Calculated properties

PtCuPS₂ (Cmc2₁) by MACE-MPA-0 (machine-learned potential) → bulk modulus 119 GPa